DFT results

tetragonal (P42/nmc) Hf0.5Zr0.5O2 with Mo on 12.5% of the cation sites and compensating vacancies on 6.25% of the cation sites, stress-free, one quasi-random Zr14Hf12Mo4O64 cell | r2SCAN+rVV10 (remark: not checked against measurements; the tetragonal cell is distorted, and is tetragonal only on average) | mean optical dielectric constant 5.10
polar orthorhombic (Pca21) ZrO2 with Gd on 6.25% of the cation sites and Nb on 6.25% of the cation sites, stress-free, one quasi-random Zr28Gd2Nb2O64 cell | r2SCAN+rVV10 (remark: not checked against measurements) | mean optical dielectric constant 5.11
Ca,Mo-codoped polar orthorhombic ZrO2 (Pca2₁) with 3.12% Ca and 3.12% Mo on the cation sites, fully relaxed, single Zr30CaMoO64 SQS | r2SCAN+rVV10 (remark: not checked against measurements) | mean optical dielectric constant 5.14
t-ZrO2 (space group P42/nmc) with 12.5% Ge placed in adjacent cation planes in turn, the planes perpendicular to c of the polar phase, relaxed lattice, Zr28Ge4O64 simulation cell | HSE06 (remark: not checked against measurements; the tetragonal cell is distorted, and is tetragonal only on average) | mean optical dielectric constant 4.61
monoclinic HfO2 (P21/c) alloyed with La and P at 9.38% and 9.38% of the metal sites, respectively, fully relaxed, single Hf26La3P3O64 SQS | PBEsol (remark: not checked against measurements) | mean optical dielectric constant 4.72
tetragonal (P42/nmc) ZrO2 with Y on 6.25% of the cation sites and compensating vacancies on 1.56% of the O sites, stress-free, one quasi-random Zr30Y2O63 cell | HSE06 | mean optical dielectric constant 4.67
cation–anion codoped Pca2₁ ZrO2 (La on 6.25% of cation sites, H on 3.12% of anion sites), fully relaxed, single Zr30La2O62H2 SQS | r²SCAN (remark: not checked against measurements) | mean optical dielectric constant 5.02
scandium and tantalum co-doped tetragonal-phase ZrO2 (P42/nmc), at 12.5% and 12.5% of cation sites, respectively, fully relaxed, single Zr24Sc4Ta4O64 SQS | HSE06 (remark: not checked against measurements; the tetragonal cell is distorted, and is tetragonal only on average) | mean optical dielectric constant 4.66
polar o-HfO2 with 3.12% of the cations replaced by Mg and 1.56% of the O sites left vacant as compensation, fully relaxed, single Hf31MgO63 SQS | PBEsol (remark: not checked against measurements) | mean optical dielectric constant 5.06
polar orthorhombic (Pca21) Hf0.5Zr0.5O2 with Ca on 9.38% of the cation sites and compensating vacancies on 4.69% of the O sites, stress-free, one quasi-random Zr15Hf14Ca3O61 cell | r²SCAN (remark: not checked against measurements; the polar phase is strongly distorted; a more distorted form of the stress-free polar phase is lower) | mean optical dielectric constant 4.66
Hf0.5Zr0.5O2, tetragonal, S.G. P42/nmc, 9.38% of cation sites occupied by Ti, fully relaxed, single Zr15Hf14Ti3O64 SQS | PBEsol (remark: not checked against measurements; the tetragonal cell is distorted, and is tetragonal only on average) | mean optical dielectric constant 5.44
polar orthorhombic Hf0.5Zr0.5O2 with Sn substituting for 18.8% of the cations, fully relaxed, single Hf13Zr13Sn6O64 SQS | r²SCAN (remark: not checked against measurements) | mean optical dielectric constant 4.77